According to r2SCAN+rVV10, LiSc2Br6 in No. 15 has an electron effective mass of 2.60 m_0.
At the DFT-r2SCAN level, Ti4MoFe3 in No. 123 shows an intensity reflection coefficient at 450 nm of 58 %, an intensity reflection coefficient at 550 nm of 59 %, an intensity reflection coefficient at 633 nm of 61 % and an intensity reflection coefficient at 650 nm of 60 %.
According to r2SCAN+U+rVV10, VO(SO4)·3H2O in P21/c has a theoretical minimum vertical gap between the valence and conduction bands of 2.84 eV.
At the r2SCAN+U level, K2CrF5 in No. 62 shows a heat of formation of -3.14 eV atom⁻¹.